Calculated properties

We ran r²SCAN on CaPtIn5 (space group P4/mmm) and found that its formation energy is -0.50 eV per atom. We ran r²SCAN on orthorhombic PuGa₄ (space group Imma, no. 74) and found that its formation energy is -0.38 eV per atom. We ran r2SCAN+U on Mn24ClF47 (space group P1) and found that its formation energy is -2.92 eV per atom. We ran r²SCAN on lacunar spinel GaTa₄Se₈ and found that its formation energy is -0.88 eV per atom. We ran r2SCAN+D4 on α-bismuth triselenide (treated as non-magnetic) and found that its formation energy is -0.44 eV per atom. As measured, Bi2Se3 (R-3m) has a formation enthalpy of -139.95 kJ/mol. When cubic Ca₄₈Ge₇MoO₆₄ (space group Fm3̄m, no. 225) is calculated with r²SCAN, the formation energy is -2.96 eV per atom. We ran r²SCAN on tetragonal Y₂NiIn₈ (space group P4/mmm, no. 123) and found that its formation energy is -0.44 eV per atom. When Sc4SiTe3 (space group P2/c) is calculated with r2SCAN+rVV10, the formation energy is -1.25 eV per atom.